Within LAK on r2SCAN geometries, a Zn atom (neighbours O at 1.94, 2.00, 2.01 and 2.16 Å; H at 1.69 Å; nearest metal Zn at 2.90 Å; 1.69 Å from the defect) at interstitial H (charge 0; as H on metal; nearest metals Zn at 1.7 Å, Ga at 2.1 Å, Zn at 2.8 Å, Ga at 3.2 Å and In at 3.4 Å) in amorphous InGaZnO4 (cooled at 3 K/ps) (remark: a learned potential made the glass; this form is never the stable one in HSE06) is found to have a Ns↑ − Ns↓ in the atom's PAW sphere of -0.003 electrons, a p-projected spin density integrated over the atomic PAW sphere of 0.011 electrons and a local d spin magnetization in the PAW sphere of 0.086 electrons.